Calculations on an open step edge running parallel to [11-2] on N-terminated (111) terraces of titanium nitride (TiN) (space group Fm-3m) (unreconstructed one-layer steps separated by 13.4 Å terraces on vicinal (7 11 9), minimum-energy edge termination in PBEsol with chemical potentials halfway between their limits, edge atom with fewest neighbors is N with 3, 1 fewer N per repeat length than bulk and terraces account for) with RPBE on rescaled PBEsol geometries (remark: the same calculation in r2SCAN+rVV10 missed its lab check; a single point with large forces left, so relaxing it would change the energy; the unreconstructed terrace may be unstable against steps) yield a formation energy per step period at the center of the chemical potential range bounded by the pure elements of -1698 meV, an E_step per unit length (μ midway between the pure-element limits) of -323.8 meV/Å, a formation energy per step period at the chemical potential of elemental titanium of -3232 meV and a formation energy per step period at the chemical potential of elemental nitrogen of -163 meV.